Calculated properties

r2SCAN run on amorphous In-Ga-Zn oxide (In:Ga:Zn = 2:1:1), Ga atom (bonded to 5 O; 2.41 Å from the defect) at interstitial H (charge -1; as a hydroxyl; nearest metals Ga at 2.4 Å, Ga at 2.7 Å, In at 2.7 Å, Ga at 2.8 Å and Ga at 3.1 Å) (remark: such values missed their lab check; a learned potential made the glass; the structure isn't a minimum in HSE06; it may ionize in a larger cell; metals trap two of the electrons, and in HSE06 such forms are almost never as stable as charge +1) finished: ⁷¹Ga quadrupole coupling C_Q (eQV_zz/h) = -6.3 MHz, quadrupole asymmetry parameter η = 0.28